Computed values

formula & space group & system & functional & remark & result \\
\hline
In3GaS6 & R3 & +3% biaxial strain in the (0001) plane, other dimensions held & r2SCAN & - & mean nearest-neighbour (NN) spacing 2.558 Å; distance from indium to the closest atom in its first coordination shell 2.601 Å; longest In–neighbour distance in the first coordination sphere 2.796 Å \\
Br1 Cs3 I2 & No. 12 & - & PET-OMAD-S (machine-learned potential) & - & bulk modulus 13 GPa \\
ordered W$_{0.75}$Mo$_{0.25}$O$_{3}$ & No. 107 & -2.4% (001) biaxial strain & PBEsol & - & length of lattice vector a 7.344 Å; lattice parameter c 8.092 Å; density ρ 6.388 g/cm3; mean nearest-neighbour (NN) spacing 1.803 Å; distance from molybdenum to the closest atom in its first coordination shell 1.719 Å; longest Mo–neighbour distance in the first coordination sphere 1.863 Å \\
B2 N1 P1 & No. 8 & - & revPBE & doubtful: it includes the strain energy of another functional's geometry & E$_{form}$ -0.20 eV atom⁻¹ \\